Computed values

trigonal Ga₃P₂As (P3m1, no. 156), (112̄0)-oriented surface, film 3.9 angstroms in thickness by MACE-MPA-0 (machine-learned potential) -> surface formation energy 0.61 J/m2
Sn2Si3CGe4 (Imm2), (010) surface, 6.0 Å film by PBEsol (remark: doubtful: it includes the strain energy of another functional's geometry) -> surface formation energy 0.97 J/m2
hexagonal barium dichloride, (101̄0)-oriented surface, film 20.7 angstroms in thickness by PBEsol -> surface formation energy 0.29 J/m2
β-gallium mononitride, (110)-oriented surface, film 11.1 angstroms in thickness by PET-OMat-S (machine-learned potential) -> surface formation energy 1.75 J/m2
trigonal SrMg₂Bi₂ (P3̄m1, no. 164), (112̄0)-oriented surface, film 7.3 angstroms in thickness by PET-OMAD-S (machine-learned potential) -> surface formation energy 0.56 J/m2
orthorhombic ordered TaW₀.₅Mo₀.₅ (Immm, no. 71), (010)-oriented surface, film 9.2 angstroms in thickness by EAM (force field) -> surface formation energy 2.20 J/m2
chalcopyrite zinc germanium diarsenide, (110)-oriented surface, film 10.2 angstroms in thickness by PBEsol -> surface formation energy 0.72 J/m2
monoclinic IrCoGeSi (P2₁, no. 4), (001)-oriented surface, film 4.8 angstroms in thickness by PBE -> surface formation energy 1.34 J/m2
trigonal InGaAsSb (P3m1, no. 156), (112̄0)-oriented surface, film 8.6 angstroms in thickness by PET-OMAD-S+D3(BJ) (machine-learned potential) -> surface formation energy 0.72 J/m2
monoclinic GaAlO3 (C2/m), (001) surface, 16.5 Å film by PET-OMAD-S (machine-learned potential) -> surface formation energy 2.10 J/m2
tetragonal YScPb (I4/mmm, no. 139), (100)-oriented surface, film 6.7 angstroms in thickness by r2SCAN -> surface formation energy 1.26 J/m2
γ-TiAl (P4/mmm), (110) surface, 11.9 Å film by MACE-MPA-0 (machine-learned potential) -> surface formation energy 1.63 J/m2
Ag4WO4 (I4/mmm), (110) surface, 9.9 Å film by r2SCAN -> surface formation energy 0.47 J/m2
trigonal MgSiN₂ (magnesium silicon nitride) (P3m1, no. 156), (112̄0)-oriented surface, film 9.3 angstroms in thickness by PBE -> surface formation energy 0.79 J/m2
zinc blende aluminium antimonide, (110)-oriented surface, film 6.5 angstroms in thickness by LAK (remark: doubtful: it includes the strain energy of another functional's geometry) -> surface formation energy 0.71 J/m2
hexagonal Ni₃Sn, (0001)-oriented surface, film 10.6 angstroms in thickness by PBEsol (remark: doubtful: it includes the strain energy of another functional's geometry) -> surface formation energy 1.71 J/m2